At the r²SCAN level, HfFe [Pm-3m] (remark: The state that began with all its spins parallel has lost its moments, and lies 14 meV per spin above this order in r2SCAN, which is far less than parallel spins do in the model. So its spins don't follow the model, and none of these values can be relied on) shows a mean spins by Hirshfeld partitioning (Fe) of 0.92 μB.

At the r²SCAN level, YMg2Cu9 [P63/mmc, No. 194] shows a lowest plasmon energy ħω_pl of 9.82 eV.

At the r²SCAN+rVV10 level, Tm(10-10) (P63/mmc) on CaMoO4(001) (I41/a) (remark: this method failed a lab check: work of separation) shows a work per unit area to separate the interface into two free surfaces of 3.07 J m-2.

According to r²SCAN + spin-orbit coupling, Y3HfFe8 [R3m, No. 160] has a magnetocrystalline anisotropy K of 0.22 MJ/m³, a MCA energy of 0.034 meV per magnetic atom, an anisotropy field of 0.66 T and a magnetic hardness parameter of 0.62.